When CdH₁₂TeO₉ (R3) is calculated with hybrid DFT (HSE06) (remark: doubtful), the hole mass (harmonic mean over directions) is 7.088 m_e.

When C₄H₅N₃O₂ (P1) is calculated with DFT (r2SCAN), the hole mass (harmonic mean over directions) is 1.721 m_e.

We ran AK13 on RbLi₃In₄H₄ (rubidium lithium indium hydride) (Pm) (remark: doubtful) and found that its hole mass (harmonic mean over directions) is 0.096 m_e.

When AgCN (R3m) (+1% equibiaxial strain in (11-20), other strain components zero) is calculated with mTASK, the hole mass (harmonic mean over directions) is 1.924 m_e.

We ran DFT (LDA) on SeO₂ (Pmc2₁) (+2% biaxial strain parallel to (010)) and found that its hole mass (harmonic mean over directions) is 2.017 m_e, its energy relative to the unstrained cell is 2.145 meV/atom and its mean in-plane stress, positive in tension is 1.451 GPa.

We ran DFT (PBEsol) on Mg₃HgSTe₃ (R3m) and found that its hole mass (harmonic mean over directions) is 0.177 m_e.

We ran DFT (r2SCAN) on Sr₈TiRuO₁₂ (strontium titanium ruthenium oxide) (R-3) and found that its hole mass (harmonic mean over directions) is 6.370 m_e and its largest spin moment on one atom is 1.495 μB.

When Pb4H8N2S2 (C2/c) is calculated with r2SCAN+rVV10+SOC (remark: doubtful), the hole mass (harmonic mean over directions) is 0.638 m_e.

We ran DFT (PBEsol) on Cu₅PO₄Te (P4/nmm) and found that its hole mass (harmonic mean over directions) is 0.600 m_e.

When Pb2CdSnSe4 (R-3m) is calculated with BEEF-vdW, the hole mass (harmonic mean over directions) is 0.290 m_e.

When Mg₈SeTe₇ (Fmm2) is calculated with DFT (r2SCAN), the hole mass (harmonic mean over directions) is 0.766 m_e.

When C₆H₁₈Cr₂N₁₂ (R-3) is calculated with DFT (r2SCAN) (remark: doubtful), the hole mass (harmonic mean over directions) is 6.653 m_e.

We ran r2SCAN+D3(BJ) on C16H4Br4N4 (P-1) (+3.6% biaxial strain in the (100) plane, other dimensions held) (remark: doubtful) and found that its hole mass (harmonic mean over directions) is 1.817 m_e.

We ran DFT (PBEsol) on InGa₂Al₃As₆ (indium gallium aluminum arsenide) (P3m1) (uniaxial [11-20] strain of +0.8%) and found that its hole mass (harmonic mean over directions) is 0.192 m_e, its energy relative to the unstrained cell is 0.451 meV/atom and its uniaxial stress, positive in tension is 0.783 GPa.

When BaIn₂O₄ (barium indium oxide) (R-3m) is calculated with TASK (remark: doubtful), the hole mass (harmonic mean over directions) is 2.967 m_e.

When SbSe2 (C2/m) (+2% biaxial strain in the (001) plane) is calculated with rVV10, the hole mass (harmonic mean over directions) is 0.189 m_e, the energy relative to the unstrained cell is 5.755 meV/atom and the mean in-plane stress, positive in tension is 1.619 GPa.